DFT results

## Ga3InAsPSb2 (I2_12_12_1)
B1WC results
remark: doubtful: it includes the strain energy of another functional's geometry
energy of mixing from InGa3P2Sb2 and InGa3As2Sb2 in the P-4m2 structure: -0.304 meV/atom